{"compound": "reaction 9 ZrSi2(s) + Zr(N(CH3)2)3Cp(g) → 7 ZrSi(s) + 11 SiC(s) + 3 ZrN(s) + 23/2 H2(g)", "method": "rev-vdW-DF2", "remark": "this method missed its lab check, putting depositions too far uphill", "electronic reaction energy ΔE_r [eV]": -8.22, "ΔG_rxn (200 °C, each gas at 1 bar) [eV]": -15.51, "ΔG_rxn (300 °C, each gas at 1 bar) [eV]": -16.51, "ΔG_rxn (400 °C, each gas at 1 bar) [eV]": -17.52}
{"compound": "vacuum-separated ZrO2 (-111) slab containing 6 cation layers and constructed from the monoclinic structure (space group P21/c)", "system": "clean surfaces, 2 Nd substituting for Zr and 1 O vacancy per 44 Å² cell, dopants in the surface cation layer", "method": "one-shot HSE06 on r²SCAN+rVV10 orbitals and geometries", "remark": "the same calculation in r2SCAN+rVV10 missed its lab check", "dopant segregation energy referenced to the mid-film site, negative when segregation is favored [eV per Nd]": -1.208}
{"compound": "Si3N4/Al0.25Ga0.75N (polar faces)", "system": "N atom (bonded to 1 H at 1.01 Å, 1 Al at 1.90 Å and 2 Ga at 1.95 Å; bonded to the added H; 1.5 Å into the Al0.25Ga0.75N from the interface at the metal face (0001) of Al0.25Ga0.75N) at interstitial H (charge +1; 1.4 Å into the Al0.25Ga0.75N from the interface at the metal face (0001) of Al0.25Ga0.75N) in a stack", "method": "PBEsol ΔSCF on HSE06 geometries", "remark": "atoms' shifts narrowly missed their lab check; one small model of the interface", "N 1s binding energy shift with respect to the same atom without the defect [eV]": 1.20, "initial-state part of the defect-induced N 1s BE shift (same atom, with vs. without the defect) [eV]": 0.81, "final-state (screening) contribution to the N 1s binding energy shift relative to the same atom in the defect-free structure [eV]": 0.39}
{"compound": "non-crystalline Ga-Zn oxide of metal composition Ga:Zn = 1:5", "system": "O atom (bonded to 4 Zn; 2.67 Å from the defect) at an O vacancy holding one H (charge -1; as H on metal; the missing O was bonded to 1 Ga and 3 Zn; nearest metals Ga at 1.6 Å, Zn at 1.8 Å, Zn at 2.1 Å, Zn at 2.7 Å and Ga at 3.2 Å)", "method": "r2SCAN", "remark": "such values missed their lab check; a learned potential made the glass; metals trap two of the electrons, and in HSE06 such forms are almost never as stable as charge +1", "electric quadrupole coupling constant C_Q of the O-17 nucleus [MHz]": -2.96, "EFG asymmetry parameter η": 0.88}
{"compound": "zinc-blende ZnS", "space_group": "F-43m", "system": "Ru migration by the interstitial mechanism, path: the lowest for long-range travel, charge 0", "method": "PBEsol", "remark": "not checked against measurements", "ΔP_min, lowest principal value of the transition-state elastic dipole tensor less the orientational average of the ground-state one (P > 0 for expansion) [eV]": 0.6, "middle principal value of the elastic dipole difference between the transition state and the orientational average of the ground state, positive for expansion [eV]": 4.5, "largest principal value of the saddle-point elastic dipole tensor relative to the orientationally averaged ground-state dipole tensor (positive for lattice expansion) [eV]": 7.2}
{"compound": "InAlP2:C (P-4m2, 12.5% of In sites, [C] = 1.4×10²¹ cm⁻³)", "system": "ordered alloy, neutral dopant supercell, cell not relaxed after doping (undoped r2SCAN lattice), m site, no spin-orbit", "method": "LAK on r²SCAN geometries", "remark": "not checked against measurements; another form is close in energy, and other methods may prefer it", "CBM weight on C [%]": 2.2, "E_c(minority spin) − E_c(majority spin) [eV]": 0.013}
{"compound": "cleavage of SiH4* into SiH3* and H* on the (111) face of rhodium predosed with 2.5 Me-amd per square nanometre", "system": "1.57 nm² cell, Me-amd: N,N'-dimethylacetamidinate", "method": "r²SCAN+rVV10//rev-vdW-DF2", "remark": "the same calculation in rev-vdW-DF2 missed its lab check on clean surfaces' barriers; a bond is so stretched that an adsorbate may be little more than its pieces; the path may rise further; only an estimate, as no saddle converged; the slab's lower magnetic state isn't used", "reverse activation barrier from the separately adsorbed products [eV]": 3.22}
{"compound": "ordered Hf0.5Zr0.5O2", "space_group": "Pc, No. 7", "system": "W-for-Hf substitution adjacent to an Al-for-Zr substitution (W_Hf–Al_Zr), polar orthorhombic phase, Hf and Zr in alternate (001) planes, charge -1, spin 1, about C1 symmetry, nucleus: Zr with 7 O at 2.04 to 2.28 Å, 3.46 Å from the atom with the most spin", "method": "r²SCAN on HSE06 geometries", "spin density integrated over the atom's Voronoi cell [electrons]": 0.007}
{"compound": "wurtzite AlN", "space_group": "P63mc", "system": "Sc on Al's site next to Zr on Al's site, charge -1, spin 1, about Cs symmetry, nucleus: Al with 4 N at 1.87 to 1.88 Å, 2.89 Å from the atom with the most spin, mean of 2 alike", "method": "r²SCAN on HSE06 geometries", "quadrupole coupling constant C_Q(²⁷Al) [MHz]": -2.93, "spin density integrated over the atom's Voronoi cell [electrons]": 0.055}
{"compound": "2H-WSe2 (P63/mmc) with S on 2.08% of the Se sites (6.7×10²⁰ cm⁻³)", "system": "bulk layered crystal, periodic array of neutral dopants, at the undoped r2SCAN+rVV10 lattice, no spin-orbit coupling", "method": "HSE06 on r²SCAN+rVV10 geometries", "remark": "this method missed its lab check", "theoretical shift in bandgap energy from the undoped to the doped crystal (host-like band edges) [eV]": 0.003}
{"compound": "RuCp2 adsorbed on GaN(10-10), with one NH2 on each top Ga and one H on each top N", "system": "molecular adsorbate, areal density 1.01 nm⁻²", "method": "r²SCAN+rVV10", "remark": "not checked against measurements", "ΔE_ads (negative means binding) [eV]": -0.64}
{"compound": "bilayer of MoSiGeN4 (N-Ge-N-Mo-N-Si-N from the bottom) on MoSi2N4 in AbBcBbA BaAcAaB stacking", "system": "site letters run upward, cations lowercase and anions uppercase, layers constrained to equal in-plane lattice constants", "method": "HSE06 on r²SCAN+rVV10 geometries", "remark": "not checked against measurements", "Γ-point valence band edge referenced to the upper vacuum level [eV]": -5.120, "wavefunction weight on layer 1 from the bottom at the valence band edge E_v [%]": 98, "wavefunction weight on layer 2 from the bottom at the valence band edge E_v [%]": 2, "conduction band minimum at K relative to the top vacuum level [eV]": -3.626, "wavefunction weight on layer 1 from the bottom at the conduction band edge E_c [%]": 0.00, "wavefunction weight on layer 2 from the bottom at the conduction band edge E_c [%]": 100}
{"compound": "baddeleyite (ZrO2)", "system": "Sr-for-Zr substitution adjacent to a C-for-O substitution (Sr_Zr–C_O), charge -1, spin 1/2, on the O site with 3 Zr at a mean 2.09 Å, about C1 symmetry, nucleus: Zr with 6 O at 2.04 to 2.32 Å and 1 C at 2.27 Å, 2.27 Å from the atom with the most spin", "method": "HSE06", "remark": "the sign means little, as η is near 1", "e²qQ/h (⁹¹Zr) [MHz]": 30.1, "EFG asymmetry parameter η": 0.90}
{"compound": "α-Ge", "system": "substitutional Ga impurity adjacent to a substitutional Ga impurity (Ga_Ge–Ga_Ge), total spin moment of 1 μB in the -1 charge state and 0 μB in the -2 charge state", "method": "HISS", "remark": "the pair isn't bound at some charges; from an extrapolated curve; such barriers missed their lab check, and real ones can be far lower", "classical barrier to electron trapping by the defect in charge state -1, from configuration-coordinate curves [eV]": 0.21, "non-radiative electron-capture barrier by Marcus theory, starting from charge state -1 [eV]": 0.37, "ΔE_b for hole capture, q = -2 (classical, from potential energy curves along the configuration coordinate) [eV]": 0.08, "Marcus barrier for hole capture in charge state -2 [eV]": 0.03}
{"compound": "CH4 adsorbed on the CH3-precovered Al-terminated Al3Ta(110) surface (8.6 CH3/nm²)", "system": "lateral cell area: 1.4 nm²", "method": "RPBE//rev-vdW-DF2", "remark": "the same calculation in rev-vdW-DF2 missed its lab check on clean surfaces; the layer has a lower arrangement that the search missed", "binding energy to the surface (negative if bound) [eV]": 0.05, "coverage-induced change in adsorption energy from the clean surface (positive if weaker) [eV]": 0.01}
{"compound": "H abstraction from adsorbed Cu(acac)2, giving Cu(CH3C(O)CHC(CH2)O)(acac)* and H*, on θ-CuAl2(001) (Al termination) bearing a C2H5 precoverage of 2.7 nm⁻²", "system": "1.83 nm² cell, acac: acetylacetonate", "method": "RPBE//rev-vdW-DF2", "remark": "the surface itself rearranges; it may split as it lands", "transition-state energy relative to the adsorbed reactant [eV]": 0.89}